First-principles data

Compound	System	Method	Remark	Result
gaseous PCl2(NiPr2)	name: dichloro(diisopropylamino)phosphine	binary-encounter-Bethe (BEB) theory on Hartree-Fock orbitals with an ωB97M-V threshold	not checked against measurements	total electron ionization cross section at 10 eV 0.165 Å²; total electron ionization cross section at 12 eV 0.773 Å²; total electron ionization cross section at 15 eV 2.83 Å²; total electron ionization cross section at 20 eV 8.66 Å²; total electron ionization cross section at 30 eV 17.4 Å²; total electron ionization cross section at 50 eV 24.8 Å²
the reaction Ti(N(CH3)2)2Cl2* + H* → Ti(N(CH3)2)Cl2* + HN(CH3)2* on Si-terminated C49-TiSi2(021) (axes a < c < b)	-	rev-vdW-DF2	-	titanium-nitrogen distance in the activated complex (bond being broken) 3.01 Å; N-H bond length in the transition state (forming bond) 1.31 Å; magnitude of the imaginary frequency at the transition state in the rigid-slab approximation 1280 cm^-1; net Bader charge of the adsorbate at the transition state -0.98 e; E_ZPE(TS) − E_ZPE(IS) -0.04 eV
supported Mn_6 cluster on bare TiC(100)	without surface reaction	PBEsol	the same calculation in r2SCAN+rVV10 missed its lab check	energy difference between heaped or upright and flat-lying structures (former minus latter) 0.43 eV
inward transport of atomic boron at the NiAl (100) facet terminated by aluminum	θ_B = 1.5 atoms/nm², lowest surface minimum → lowest subsurface minimum ≤ 2.15 Å deep	rev-vdW-DF2 + harmonic transition-state theory	not checked against measurements; the saddle leads to a state with a displaced host atom	log₁₀[k(200 °C)/s⁻¹] -9.9; log₁₀[k(300 °C)/s⁻¹] -5.9; log₁₀[k(400 °C)/s⁻¹] -3.1
(101̄0) surface of LaCl₃	reaction La(N2H4)* + 3 Cl* → La vacancy + LaCl3(N2H4)(g) at a top La atom (originally bonded to 8 Cl), surface unit cell of 1.96 nm²	HSE06-D3(BJ)//r2SCAN+rVV10	not checked against measurements	etch product desorption energy 5.05 eV
diamond(100)-(2×1), with one H on each dimer atom, after replacing 1.0 H per nm² by F	surface unit cell of 1.01 nm²	r2SCAN+rVV10	-	n_bb,broken per simulation cell 0
parallel bilayer of CdI₂-type CaBr₂ in AbC AbC stacking	sites labeled bottom to top, uppercase for anions and lowercase for cations	rev-vdW-DF2	not checked against measurements	frequency of the shearing vibration between rigid layers 14.8 cm^-1; layer-breathing mode (LBM) frequency for rigid layers 28.8 cm^-1
hydroxylated α-cristobalite SiO₂(101) (single silanols, 4.9 OH/nm²)	band of the O-H stretch of weakly hydrogen-bonded OH bonded to Si (the lower in wavenumber of 2 such; 2 modes per cell) at the reacting site before the step O-SiMe3* + Si2Cl6 → O-Si(SiCl3)Cl2* + SiMe3Cl (earlier: SiMe3(NMe2) binds at O-H and loses NMe2 as HNMe2; SiCl3 = trichlorosilyl), 1.6 nm² supercell	rev-vdW-DF2	such values missed their lab check in r2SCAN+rVV10	intensity-weighted mean harmonic frequency 3537 cm^-1
amorphous HfO₂ with 6.7 F atoms/nm²	surface F atom (bonded to Hf; 1.7 Å below the adsorbate-free surface's top heavy atom) beside intact adsorbed AsH3, 0.84 nm⁻² coverage	HSE06 ΔSCF on r2SCAN+rVV10 geometries	its lab check passed, but had no case like this; one small patch, and a learned potential made the glass; the surface is metastable, as it has a lower form; a bond of the surface opens	E_B(F 1s) (adsorbate-free surface E_vac = 0, calibrated to one experimental line) 690.30 eV
wz-ZnO(101̄0) surface, modified from bare by replacing O with 2 Cl (1.5 nm⁻²)	recoil ejection of ZnCl from the surface, collective outward surface-normal recoil of 6.541 eV on ZnCl with its co-shared ligands, 2 Zn-O, 1 Zn-Cl and 2 Cl-Zn substrate bonds, Zn 2.85 Å below the highest atom, 1.34 nm² cell, 0 K, one trajectory, ejecta = kicked atoms and ligands that came along, less those that separated	r2SCAN molecular dynamics	-	inward force on the departing fragment at 165.17 fs 0.76 eV/Å; inward force on the departing fragment at 207.17 fs 0.87 eV/Å; inward force on the departing fragment at 264.17 fs 0.30 eV/Å
diffusion of F toward the bulk at the stepped Ir(211) surface	F coverage 5.5 nm⁻² (4 per cell), least strongly bound atom, lowest-energy adsorption site → lowest-energy subsurface site (depth ≤ 2.15 Å), others stay on the surface	BEEF-vdW on rescaled rev-vdW-DF2 geometries	not checked against measurements; the saddle leads to a state with a displaced host atom	zero-point-exclusive overall barrier height 4.72 eV
amorphous Ga-Zn-O with Ga:Zn = 1:2	Ga atom (neighbours O at 1.87, 1.90, 2.04 and 2.04 Å; H at 1.66 Å; nearest metal Zn at 2.96 Å; 1.66 Å from the defect) at interstitial H (charge -1; as H on metal; nearest metals Ga at 1.7 Å, Zn at 1.7 Å, Ga at 2.6 Å, Zn at 2.9 Å and Zn at 3.3 Å)	r2SCAN ΔSCF	not checked against measurements; a learned potential made the glass; usually not the lowest form at this charge; without the cell's charged background, about 0.2 eV higher per unit of positive charge	Ga 2p core-level binding energy shift relative to the Ga average in the defect-free film 0.13 eV